[SOGGA] BeHgS2 (P-4m2), In-on-Hg substitution, substitution level 1/8: energy of substitution = 0.41 eV
[AM05] Ti2AlN MAX phase, Na-on-Al substitution, substitution level 1/8: electronic DOS in a window of about ±0.4 eV centered on the Fermi energy = 0.538 states/eV per atom
[DFT-r2SCAN] In2GaAl3Sb6 (Pmm2), neutral Ga-on-In antisite defect, supercell size: 48 atoms, reference: pure elements: formation enthalpy = 0.02 eV
[DFT-PBEsol] Sc2BiO (P4/nmm): atomic volume = 18.3 Å³/atom
[DFT-r2SCAN] D019 Ti3Sn (P63/mmc), Pb substituting for Sn, 1 in 6: unit-cell edge length a = 5.903 angstrom, lattice parameter c = 4.759 angstrom, avg. dopant–NN distance (12 neighbors) = 2.973 angstrom, atomic volume change ΔΩ/Ω_0 = 0.525 %
[DFT (LDA)] Ag2CdGeS4 (Pmn21), P substituting for S (site 1 of 3), 1 in 16 (remark: doubtful: the moment doesn't fit the electron count, so bands are partly filled on this k-mesh): total magnetization of the cell = 0.855 μB, maximum site-projected spin moment = 0.417 μB
[DFT-PBEsol] Hf3CdHg2Ga6 (C2/m): formation enthalpy = -0.32 eV atom⁻¹
[evGW0@PBEsol] 3R-LaCuO2: calculated bandgap energy = 3.77 eV
[DFT-r2SCAN] NiAlNO (P4/nmm), (1 0 0) surface plane, 3.5 Å slab: ionization potential = 4.79 eV
[r2SCAN+D3(BJ)] Ba6Pt2Au (P-31m): electronic DOS in a window of about ±0.4 eV centered on the Fermi energy = 0.668 states/eV per atom
[DFT-r2SCAN] SrAl, (10-10)-cut slab, thickness t ≈ 12 Å: workfunction = 2.72 eV
[DFT-PBEsol] Nb5Si3 (P63/mcm), Rh-on-Nb substitution (8-fold site), substitution level 1/20: electronic DOS in a window of about ±0.4 eV centered on the Fermi energy = 0.730 states/eV per atom
[DFT-r2SCAN] Y3Pd2 (P4/mbm), neutral interstitial Y, 30-atom simulation cell (remark: doubtful: a label or description may not fit the structure that was computed): maximum host-atom displacement = 2.569 angstrom
[DFT (LDA)] OsO2Cl2 (I4/mmm), two-dimensional crystal, 3 layers thick (remark: doubtful): net magnetization = 0.00 Bohr magnetons per atom
[DFT-HSE06] Cu2PS4 (I-42m): electronic DOS in a window of about ±0.2 eV centered on the Fermi energy = 0.730 states/eV per atom
[r2SCAN+rVV10] Fe4Co3Ni3 (Pm), neutral Ni vacancy (next to 4 Co, 6 Fe and 2 Ni), 40-atom cell, from the pure elements (remark: doubtful: it includes the strain energy of another functional's geometry): formation enthalpy = 1.48 eV
[r2SCAN+SOC] Mo4BSi (P4/mcc), (1 1 0) surface plane, 8.1 Å slab: surface energy γ = 2.90 J/m^2
[DFT-r2SCAN] Ru2Al3 (I4/mmm), Bi-on-Ru substitution, substitution level 1/10: energy of substitution = 4.68 eV
[DFT-r2SCAN] pyrite-type GeN2, (0 0 1) surface plane, 4.7 Å slab: electron affinity χ = 3.79 eV
[DFT-HSE06] TaMoS2Te2 (Pm): electronic DOS in a window of about ±0.4 eV centered on the Fermi energy = 0.399 states/eV per atom
[DFT-PBEsol] Ta2TiO6 (P42/mnm) (remark: doubtful): VRH shear modulus G = 88.28 GPa, VRH Young's modulus = 232.8 GPa, elastic modulus C11 = 288.3 GPa, elastic modulus C12 = 215.5 GPa, elastic modulus C13 = 157.5 GPa, elastic modulus C33 = 291.8 GPa
[DFT (LDA)] K2MnSe2 (Ibam), Zn-on-Mn substitution, substitution level 1/6 (remark: not the ground state): total magnetization of the cell = 25 μB, maximum site-projected spin moment = 4.317 μB
[DFT-r2SCAN] GdNiAl (P-62m), (10-10) surface plane, 5.9 Å slab: net magnetization = 2.47 Bohr magnetons per atom
[DFT-HSE06] Cs2PtF4Cl2 (I4/mmm), (100) surface, 7.0 Å film: ionization potential = 7.84 eV
[r2SCAN+SOC] NaCl-type InTe, Ru-on-In substitution, substitution level 1/16: electronic DOS in a window of about ±0.4 eV centered on the Fermi energy = 0.392 states/eV per atom
[DFT-PBEsol] Ca2Cr3O8 (C2/m), neutral Ca vacancy, supercell size: 26 atoms, reference: pure elements: formation enthalpy = 6.62 eV
[BEEF-vdW] Hf3Te2 (I4/mmm), Zn-on-Hf substitution (10-fold site), substitution level 1/15: energy of substitution = 0.93 eV
[TM] BaZrP2 (R-3m), (11-20) surface, 9.8 Å film (remark: doubtful: it includes the strain energy of another functional's geometry): surface energy γ = 1.00 J/m^2
[DFT-r2SCAN] BiSb7 (R3m): enthalpy of mixing ΔH_mix with respect to pure R-3m bismuth and R-3m antimony = 0.626 meV per atom
[DFT-HSE06] Cd4ZnS3Se2 (Cm): minimum distance between any two atoms = 2.356 angstrom
[GAM] CaNi4Sn6 (I-42m), (001) surface, 14.0 Å film (remark: doubtful: it includes the strain energy of another functional's geometry): surface energy γ = 0.39 J/m^2
[MACE-MPA-0 (machine-learned potential)] TiPt6Sn (P4/mmm), Al-on-Sn substitution, substitution level 1/4: energy of substitution = -1.25 eV